Simulation summary

r²SCAN-D4//PBE0-D3(BJ) run on the gas-phase reaction Mo(EtCp)2H2 + NH3 → Mo(EtCp)H2(NH2) + EtCpH (remark: not checked against measurements) finished: 298 K reaction enthalpy = 204.5 kJ mol⁻¹
PBE0-D3(BJ) run on gas-phase reaction OsCp2 + NH3 → OsCp(NH2) + CpH (remark: not checked against measurements) finished: 298 K reaction enthalpy = 297.4 kJ mol⁻¹, reaction entropy at a temperature of 298 K and a pressure of 1 bar = 75 J/(mol K)
PW6B95-D3(BJ)//ωB97X-D3(BJ) run on gas-phase oxidative addition MoCp2 + HI → MoHCp2I (remark: the same calculation in ωB97M-V missed its lab check on transition metals' reaction enthalpies) finished: ΔH_r(T = 298 K) = -195.8 kJ mol⁻¹
r²SCAN-D4//PBE0-D3(BJ) run on the gas-phase reaction Cu(hfac)(cod) → Cu(cod) + hfac, cod: 1,5-cyclooctadiene, hfac: hexafluoroacetylacetonate (remark: not checked against measurements) finished: ΔH_r(T = 298 K) = 509.8 kJ mol⁻¹
CCSD(T)//PBE0-D3(BJ) run on gas-phase reaction SiCl3(NiPr2) → SiHCl3 + iPrN=CMe2 (remark: not checked against measurements) finished: 298 K reaction enthalpy = 137.8 kJ mol⁻¹
RPBE//PBE0-D3(BJ) run on gas-phase reaction Al(CH3CH(CH3)O)(CH3)2 → Al(CH3)2 + CH3CH(CH3)O (remark: not checked against measurements) finished: ΔH_r(T = 298 K) = 424.6 kJ mol⁻¹
ωB97M-V//ωB97X-D3(BJ) run on gas-phase reaction SiCl(CH3)3 + Si(CH3)(OSiH3)3 → Si(CH3)4 + SiCl(OSiH3)3, second reactant: a molecular model of a methyl; surface modeled: a low-k organosilicate (remark: not checked against measurements) finished: ΔH_r(T = 298 K) = 23.0 kJ mol⁻¹, Gibbs free energy of reaction at 100 °C and 1 bar = 19.4 kJ mol⁻¹, Gibbs free energy of reaction at 200 °C and 1 bar = 19.2 kJ mol⁻¹, Gibbs free energy of reaction at 300 °C and 1 bar = 19.1 kJ mol⁻¹, Gibbs free energy of reaction at 400 °C and 1 bar = 19.2 kJ mol⁻¹
CCSD(T)//PBE0-D3(BJ) run on gas-phase reaction ZnCl(StBu) → ZnCl(SH) + Me2C=CH2 (remark: not checked against measurements) finished: 298 K reaction enthalpy = 75.2 kJ mol⁻¹
PW6B95-D3(BJ)//ωB97X-D3(BJ) run on reaction of CuI with CH3OH to form Cu(CH3O) and HI in the gas phase (remark: the same calculation in ωB97M-V missed its lab check on transition metals' reaction enthalpies) finished: ΔH_r(T = 298 K) = 175.7 kJ mol⁻¹
CCSD(T)//ωB97X-D3(BJ) run on the gas-phase protolysis SnCl2 + CH3OH → Sn(CH3O)Cl + HCl finished: ΔH_r(T = 298 K) = 43.7 kJ mol⁻¹
PBE0-D3(BJ)//ωB97X-D3(BJ) run on metathesis reaction HfF4 + Al(C2H5)3 → Hf(C2H5)F3 + Al(C2H5)2F in the gas phase (remark: not checked against measurements) finished: ΔH_r(T = 298 K) = 12.6 kJ mol⁻¹
PW6B95-D3(BJ)//ωB97X-D3(BJ) run on metathesis reaction NbCl5 + AlH3 → NbHCl4 + AlH2Cl in the gas phase (remark: not checked against measurements) finished: ΔH_r(T = 298 K) = -58.2 kJ mol⁻¹
ωB97M-V//ωB97X-D3(BJ) run on gas-phase reaction Ru(EtCp)(dmpd) + C6H5OH → Ru(OC6H5)(EtCp) + Hdmpd, second reactant: a molecular model of a phenolic hydroxyl; surface modeled: an oxidised carbon mask, or a resist; Hdmpd: 2,4-dimethyl-1,3-pentadiene, dmpd: 2,4-dimethylpentadienyl (remark: not checked against measurements; the new group bends back onto the metal, which a surface may not allow) finished: ΔH_r(T = 298 K) = 141.0 kJ mol⁻¹, Gibbs free energy of reaction at 100 °C and 1 bar = 126.8 kJ mol⁻¹, Gibbs free energy of reaction at 200 °C and 1 bar = 123.7 kJ mol⁻¹, Gibbs free energy of reaction at 300 °C and 1 bar = 120.7 kJ mol⁻¹, Gibbs free energy of reaction at 400 °C and 1 bar = 117.9 kJ mol⁻¹
CCSD(T)//PBE0-D3(BJ) run on gas-phase reaction ZrCp2Me2 + NH3 → ZrCp2Me(NH2) + CH4 (remark: not checked against measurements) finished: 298 K reaction enthalpy = -108.8 kJ mol⁻¹
PBE0-D3(BJ) run on gas-phase reaction P(nPr)3 → PH(nPr)2 + propene (remark: not checked against measurements) finished: 298 K reaction enthalpy = 113.4 kJ mol⁻¹, reaction entropy at a temperature of 298 K and a pressure of 1 bar = 187 J/(mol K)
ωB97M-V//PBE0-D3(BJ) run on the gas-phase reaction Zr(MeCp)2Me(OMe) → Zr(MeCp)2HMe + HCHO (remark: not checked against measurements) finished: 298 K reaction enthalpy = 234.0 kJ mol⁻¹, Gibbs free energy of reaction at 298 K and 1 bar = 187 kJ mol⁻¹, Gibbs free energy of reaction at 500 K and 1 bar = 153 kJ mol⁻¹, Gibbs free energy of reaction at 700 K and 1 bar = 120 kJ mol⁻¹